First-principles data

[optB86b-vdW on r²SCAN geometries] ScAl (Pm-3m, cubic), zirconium dopant on a scandium site (remark: not checked against measurements): dissolution energy of Zr with elemental bulk Zr and Sc as reference states = 0.28 eV
[HISS] hydrogen interstitial (H_i) in the vicinity of the Si(001)–SiO2 interface (structural model 2), 1.3 Å into the Si from interface 1, bonded to 2 Si at charge +1, bonded to 1 Si at charge -1 (remark: one site in one model; shallow levels aren't counted): preferred charge state for a Fermi level at the Si valence-band edge = 1 e, q(E_F = E_C), Si = -1 e
[r²SCAN+rVV10//rev-vdW-DF2] solid-state Fe(C11H18NS)(C5H5), molecular crystal, space group P21/c, 4 formula units per primitive cell, an ordered model of a disordered crystal (remark: the same calculation in rev-vdW-DF2 missed its lab check on differences between like compounds): static-lattice sublimation energy = 125.5 kJ/mol, ΔH_subl at 298 K (est., static energy less 2RT) = 120.6 kJ/mol
[r²SCAN] amorphous In-Zn oxide (In:Zn = 1:3), Zn atom (bonded to 4 O; 3.06 Å from the defect) at interstitial H (charge -1; as H on metal; nearest metals Zn at 1.6 Å, Zn at 1.7 Å, Zn at 2.8 Å, Zn at 3.1 Å and Zn at 3.2 Å) (remark: not checked against measurements; a learned potential made the glass; usually not the lowest form at this charge; includes a lasting rearrangement of the glass; without the cell's charged background, about 0.2 eV higher per unit of positive charge; with the core hole its sign may differ): initial-state zinc 1s core-electron binding energy minus its mean value in the film without defects = 0.25 eV, defect-induced initial-state shift in the Zn 1s binding energy of the same atom = 0.01 eV
[optB88-vdW//rev-vdW-DF2] dissociation of adsorbed cyclo[C(CH3)CHCCHCH] into adsorbed cyclo[C(CH2)CHCCHCH] and adsorbed H on the Al-terminated D023 ZrAl3(110) slab (remark: not checked against measurements): ΔE of reaction with adsorbates at infinite separation = 0.30 eV
[r²SCAN ΔSCF on r²SCAN+rVV10 geometries] p(2×2) asymmetric-dimer reconstruction of clean Ge(100), surface Ge atom (bonded to 4 Ge, and to Hf of the adsorbate; 1.8 Å below the adsorbate-free surface's top heavy atom) beside the adsorbed product of the step Hf(NMe2)3* → Hf(NMe2)2* + NMe2* (earlier: Hf(NMe2)4 dissociates at its bond to NMe2), coverage 0.78 per nm² (remark: its lab check passed, but had no case like this; a 3p hole stands in for the 3d one; the product may have lower forms): Ge 3d5/2 core ionization energy (relative to the vacuum level of the surface with no adsorbate, calibrated using one experimental peak) = 33.91 eV, ΔBE(Ge 3d5/2) vs. the substrate peak = 0.11 eV, Ge 3d5/2 core-level shift excluding final-state screening, relative to the same line of the substrate = 0.15 eV, final-state (screening) contribution to the Ge 3d5/2 binding energy shift from the substrate line = -0.04 eV
[LAK on r²SCAN geometries] amorphous In-Ga oxide (In:Ga = 1:5), O atom (bonded to 3 Ga; 3.71 Å from the defect) at interstitial H (charge +1; as a hydroxyl; nearest metals Ga at 2.3 Å, Ga at 2.6 Å, Ga at 2.8 Å, Ga at 2.8 Å and Ga at 2.8 Å) (remark: such values missed their lab check; a learned potential made the glass): C_Q (e²qQ/h) of ¹⁷O = 4.56 MHz
[r²SCAN] monoclinic zirconia, silver dopant on a zirconium site, net spin 0 μB at charge +1 and 1 μB at charge 0 (remark: the same atoms are lower as another defect; the spin is unsure; one charge is never the lowest (negative U); such energies were too low in their lab check): photon energy of vertical emission on electron capture at charge +1, if radiative = 1.82 eV
[LAK on r²SCAN geometries] amorphous multicomponent oxide with In, Ga and Zn cations in a mole ratio of 1:3:6, Ga atom (with a share of the trapped electrons; neighbours O at 1.94, 1.94 and 2.08 Å; nearest metal Ga at 2.37 Å; 0.96 Å from the defect) at an O vacancy (charge 0; the missing O was bonded to 2 Ga and 1 Zn; nearest metals Ga at 1.0 Å, Ga at 2.0 Å, Zn at 2.4 Å, Zn at 3.1 Å and Zn at 3.6 Å) (remark: such values missed their lab check; a learned potential made the glass): NQCC C_Q for Ga-71 = 27.7 MHz, asymmetry η_Q of the quadrupole coupling tensor = 0.73
[r²SCAN] amorphous multicomponent oxide with In, Ga and Zn cations in a mole ratio of 2:3:1, Ga atom (with a share of the trapped electrons; neighbours O at 1.84, 1.92 and 1.93 Å; nearest metal In at 2.75 Å; 1.98 Å from the defect) at an O vacancy (charge 0; the missing O was bonded to 1 In, 1 Ga and 1 Zn; nearest metals In at 1.8 Å, Ga at 2.0 Å, Zn at 2.2 Å, In at 3.3 Å and In at 3.5 Å) (remark: such values missed their lab check; a learned potential made the glass; includes a lasting rearrangement of the glass; the sign means little, as η is near 1): NQCC C_Q for Ga-71 = -14.8 MHz, asymmetry η_Q of the quadrupole coupling tensor = 0.98
[r²SCAN on r²SCAN+rVV10 geometries] Ru(0001) slab with H adatoms in threefold fcc sites at full monolayer coverage, Al atom (bonded to 3 H and N, and to 3 Ru of the surface) of intact adsorbed AlH3(NMe3), coverage 0.99 per nm²: atoms-in-molecules (AIM) charge on Al in the ground state = 2.18 e, atoms-in-molecules (AIM) charge on Al with the core vacancy present and its charge counted = 1.66 e, Bader electrons gained by the adsorbate upon core-hole creation (overestimates the charge transfer) = 1.15
[optB88-vdW//rev-vdW-DF2] reaction Ru(acac)2(CO)2* → Ru(acac)(CO)2* + acac* on Al-terminated RuAl(100) precovered with 2.5 CH3 per nm², 1.61 nm² cell, acac: acetylacetonate (remark: the same calculation in rev-vdW-DF2 missed its lab check on clean surfaces' barriers; the clean surface was searched harder than the layer; it binds differently on the clean surface): change in apparent activation energy relative to the clean surface, both measured from the gas phase = -0.06 eV
[r²SCAN] Nb4N3 (I4/mmm, tetragonal), lithium diffusion by exchange with a vacancy, on Nb's site, paired with a vacancy of Nb: net atomic charge of Li from Bader analysis, lowest-energy state = 0.88 e, m_Li, lowest-energy state = 0 μB, ground-state relaxation volume = -5.8 Å3, minimum Li-N distance in the ground state = 2.18 Å
[binary-encounter-Bethe (BEB) theory on G0W0 levels//ωB97X-D3(BJ)] gaseous SOCl2, name: thionyl chloride (remark: not checked against measurements): ⟨σ_ion v⟩ for Maxwellian electrons at kT_e = 2 eV = 1.5e-16 m³/s, ⟨σ_ion v⟩ for Maxwellian electrons at kT_e = 3 eV = 1.6e-15 m³/s, ⟨σ_ion v⟩ for Maxwellian electrons at kT_e = 5 eV = 1.2e-14 m³/s, ⟨σ_ion v⟩ for Maxwellian electrons at kT_e = 10 eV = 7.1e-14 m³/s
[r²SCAN] HfO2 (Pca21), La on Hf's site next to N on O's site, charge +2, at a 3-fold site of O, C1 symmetry, atom: the defect's N, with 2 O, 2 Hf and 1 La as neighbours: largest wavenumber from the one-atom partial Hessian (rest of the lattice frozen) = 762 cm-1, single-atom vibrational frequency along the axis of intermediate stiffness with all other atoms frozen = 646 cm-1, lowest principal Einstein frequency of the atom with the rest of the lattice held fixed = 466 cm-1
[LAK on r²SCAN geometries] heavily calcium-doped GaN (P63mc, 2.78% of the gallium replaced, 1.2×10²¹ dopant atoms/cm³), periodic array of neutral dopants, at the undoped r2SCAN lattice, no spin-orbit coupling (remark: not checked against measurements; its carriers are neither clearly free nor bound): total spin moment per impurity = 1 μB, atom-resolved magnetic moment M(Ca) = 0.04 μB, magnetic moment μ_NN on the neighbors of Ca = 0.47 μB
[r²SCAN+rVV10//rev-vdW-DF2] reaction (Cp)* → cyclo[CCHCHCHCH]* + H* on Si-terminated PtSi(011) (axes b < a < c) precovered with 15.8 Si per nm², 1.58 nm² cell (remark: the same calculation in rev-vdW-DF2 missed its lab check on clean surfaces' barriers; the surface itself rearranges; the layer rearranges into a higher form than its reference, and a lower one may exist; an adsorbed state may be short-lived; the search may have missed a lower arrangement of the layer): activation energy from the adsorbed reactant = 1.47 eV
[r²SCAN] 4H-silicon carbide, silicon on the carbon site neighboring an interstitial fluorine atom, on the quasi-cubic site of C, net spin 0 μB at charge +3 and 1 μB at charge +2 (remark: one charge is never the lowest (negative U); the carrier changes its orbital on the way; such barriers missed their lab check, and real ones can be far lower): classical barrier to hole trapping by the defect in charge state +2, from configuration-coordinate curves = 0.20 eV
[PBEsol on r²SCAN geometries] an extra Ir atom in amorphous silicon oxycarbide with 9% C and no H, charge 0, mean over cells' lowest sites (remark: not checked against measurements; the glass is a bond-switching model; the glass settled further in some cells): solution energy relative to bulk Ir = 4.01 eV, E_sol vs. isolated Ir atom = -4.36 eV
[harmonic transition-state theory on r²SCAN+rVV10//rev-vdW-DF2] cyclo[C(O)CCHCHCCCH2CH2](ads) → CHCHCC(O)CH2CH2CC(ads) on Ir(100) (remark: the same calculation in rev-vdW-DF2 missed its lab check on barriers): log10 of the forward rate constant in s⁻¹ at 200 °C = 3.6, log10 of the forward rate constant in s⁻¹ at 300 °C = 5.3, log10 of the forward rate constant in s⁻¹ at 400 °C = 6.5, base-10 logarithm of the reverse reaction rate constant in s⁻¹ at 300 °C = -3.0
[rev-vdW-DF2] alpha-cristobalite SiO2 (101) surface carrying 4.9 × 10¹⁴ single silanols/cm², band of the Si-O stretch of OH bonded to Si (mixed with the bend of OH bonded to Si; motion of the slab's own bonds; 8 modes per cell) at the reacting site after the step O-SiMe3* + AlCl3 → O-AlCl2* + SiMe3Cl (earlier: SiMe3(NMe2) binds at O-H and loses NMe2 as HNMe2), 1.6 nm² cell (remark: not checked against measurements; the product may have lower forms): infrared band strength per cell for out-of-plane polarisation = 530 km/mol
[RPBE//rev-vdW-DF2] reaction Rh(MeCp)(chd)* → Rh(cyclo[CH2CHCHCHCHCH])(MeCp)* + H* on Rh(111) precovered with 7.6 O per nm², 1.57 nm² cell, chd: 1,3-cyclohexadiene (remark: the layer has a lower arrangement that the search missed; the layer rearranges into a higher form than its reference, and a lower one may exist; the search may have missed a lower arrangement of the layer; it binds differently on the clean surface): change in apparent activation energy relative to the clean surface, both measured from the gas phase = -0.15 eV
[r²SCAN+rVV10] bare W(110), band of the C-H stretch of CH3 bonded to N (the higher in wavenumber of 2 such; 2 modes per cell) at the reacting site after the step SiMe3(NMe2) → SiMe3* + NMe2*, 1.1 nm² cell (remark: the product may have lower forms): bond length averaged over the stretching bonds = 1.100 Å, Cartesian force constant of the bonded pair projected onto the bond axis = 27.9 eV/Å²
[RPBE//r²SCAN+rVV10] Si(111), with one OH on each top Si atom, after replacing 7.8 OH per nm² by Cl, removal of one surface atom as SiCl2(g), 1.15 nm² cell (remark: not checked against measurements; an upper bound): minimum removal energy over the sites sampled, any ligands coming from the surface = 4.11 eV
[BEEF-vdW on rev-vdW-DF2 geometries] bare Pt(111) substrate, ordered monolayer of the phosphonic acid C11H26NO3P (R-PO(OH)2 → RPO3H* + ½ H2, R = 11-aminoundecyl) (remark: not checked against measurements; a small difference, which magnifies errors; at one density or more, includes a rearrangement of the surface): reaction energy per additional molecule as coverage goes from 4.28 to 5.00 nm⁻² (negative if favourable) = 0.7 eV
[ωB97M-V/SMD//B3LYP-D4] second transition state in the aqueous cleavage of the Sn-O bond of Sn(CH3)(OH)2-OSn(OH)2CH3 (a cluster model of a tin-oxo resist) by two HF, 3 further explicit waters, etchant at 1 mol/L, its parts already together, a path on which the metal first binds the new group; at this point: Sn-F forms and H transfer: Wiberg bond index of the Sn–O bond to the leaving group = 0.38, IAO charge on the central Sn atom = 1.88 e, IAO atomic charge on the departing O atom = -0.87 e, Wiberg bond index of the forming Sn–F bond = 0.09
[G0W0@ωB97X-D3(BJ)//ωB97X-D3(BJ)] gaseous TaCl3(OH), name: trichloro(hydroxo)tantalum (remark: not checked against measurements): electron binding energy of occupied level 1, numbered downward from the highest with degenerate levels taken together = 7.4 eV, electron binding energy of occupied level 2, numbered downward from the highest with degenerate levels taken together = 11.7 eV, electron binding energy of occupied level 3, numbered downward from the highest with degenerate levels taken together = 11.9 eV, electron binding energy of occupied level 4, numbered downward from the highest with degenerate levels taken together = 12.0 eV, electron binding energy of occupied level 5, numbered downward from the highest with degenerate levels taken together = 12.5 eV, electron binding energy of occupied level 6, numbered downward from the highest with degenerate levels taken together = 12.8 eV
[r²SCAN+rVV10 on rev-vdW-DF2 geometries] bare Au(111), ordered monolayer of the sulfonic acid C6H6O3S (R-SO3H → RSO3* + ½ H2, R = phenyl), 4.58 molecules per nm², 2 per cell (remark: not checked against measurements; without the herringbone reconstruction): per-molecule reaction energy ΔE_r (from the uncoated surface and gaseous reactant, ΔE_r < 0 favorable) = -0.73 eV, work function Φ of the uncoated substrate = 5.29 eV
[HSE06 on r²SCAN geometries] amorphous In-Ga-Zn oxide (In:Ga:Zn = 2:1:1), Ga atom (bonded to 4 O; to 5 O without the defect; 3.07 Å from the defect) at an O vacancy holding two H (charge 0; as two H on metals; the missing O was bonded to 1 In, 2 Ga and 1 Zn; nearest metals Ga at 1.7 Å, Zn at 1.8 Å, In at 2.2 Å, Ga at 3.1 Å and In at 3.7 Å) (remark: such values missed their lab check; a learned potential made the glass): NQCC C_Q for Ga-71 = 21.4 MHz
[r²SCAN+rVV10] monoclinic Hf0.5Zr0.5O2, space group P21/c, doped with europium (12.5% of cation sites) and containing 3.12% compensating oxygen vacancies, stress-free, one quasi-random Hf14Zr14Eu4O62 cell (remark: not checked against measurements): pseudocubic short-axis length = 5.167 Å, pseudocubic lattice parameter b_pc, with a_pc ≤ b_pc ≤ c_pc = 5.235 Å, longest pseudocubic lattice constant = 5.317 Å
[harmonic transition-state theory on optB88-vdW//rev-vdW-DF2] reaction TaF5* → TaF4* + F* on Al-terminated Al3Ta(110) precovered with 3.6 CH3CH(CH2)CH3 per nm², 1.4 nm² cell (remark: the same calculation in rev-vdW-DF2 missed its lab check on clean surfaces' barriers; the layer rearranges into a higher form than its reference, and a lower one may exist; any barrier to entering the layer is left out; may be too fast, as any rise to the separated fragments isn't counted): log10 of the reactive uptake coefficient at 300 °C, excluding site blocking by the layer = 0.0
[HISS] N substituting for O near the a-Al2O3/a-InGa3Zn2O8 interface, 0.2 Å into the amorphous InGa3Zn2O8 from interface 1, at a site bonded to 1 Al + 1 Ga + 1 Zn (remark: one site in one model; not converged with the cell's size; the same calculation in HSE06 missed its lab check): effective correlation energy U_eff at charge state 0 = 0.52 eV